First-principles data

Compound & System & Theory & Remark & Result \\
\hline
three-coordinated Si defect (2 × N, 1 × O neighbors) near the interface of Si(001) with Si4O5N2 & 1.9 Å into the amorphous Si4O5N2 from interface 1, total charge 0, reaction: Si-H + HF → Si-F + H2 & RPBE + transition-state theory with a kT/h prefactor & one path at one site in one model; not checked against measurements & decadic logarithm of the forward rate constant in 1/s, corrected for zero-point energy, at 125 °C -7.1; decadic logarithm of the forward rate constant in 1/s, corrected for zero-point energy, at 400 °C 1.3; log10 of the ZPE-corrected reverse rate constant in s⁻¹ at 125 °C -20.9; log10 of the ZPE-corrected reverse rate constant in s⁻¹ at 400 °C -6.8 \\
peroxide defect formed by hole self-trapping (charge state +2) in low-density a-InGaZnO4 (4.75 g/cm³) & on atoms within a few Å of an O site at the top of the valence band, originally bonded to Zn at 1.91 Å, Zn at 1.98 Å, In at 2.06 Å & r2SCAN & a learned potential made the glass; not checked against measurements, and a related check on crystals missed; a single hole may be bound too weakly; one site in one model; the holes would rather be in the valence band & U_eff 0.48 eV \\
superlattice built from repeated rutile TiO2/SnO2 (101) bilayers & 1 and 1 cation planes in turn, stress-free, space group Pc & DD-PBE0 on r2SCAN+rVV10 geometries & not checked against measurements & calculated energy gap 3.59 eV \\
reaction MoCp2Cl2* + Si* → MoCp2Cl* + SiCl* on Mo(110) & - & RPBE//rev-vdW-DF2 & this method puts whole depositions too far uphill & surface reaction energy ΔE, each adsorbate in its own cell -2.06 eV \\